Computed values

HSE06@PBE predicts that Ag$_3$AsSe$_3$ (No. 161) (4.5 GPa) has a theoretical smallest direct gap of 1.633 eV.
LDA gives ZnSr$_2$N$_2$ (No. 139) (-2% equibiaxial strain in (100)) an E$_{strain}$ of 8.641 meV atom⁻¹ and a half-trace of the in-plane stress tensor (compression negative) of -3.921 GPa.
RPBE gives SnMnBa$_2$O$_6$ (No. 164) (+1% strain applied along the [0001] axis) a net spin moment of 0.3 μB/atom.
rev-vdW-DF2 gives ordered GeSe$_{0.75}$Te$_{0.25}$ (No. 6) (-2.4% equibiaxial strain in (001)) an E$_{strain}$ of 9.020 meV atom⁻¹ and a half-trace of the in-plane stress tensor (compression negative) of -2.486 GPa.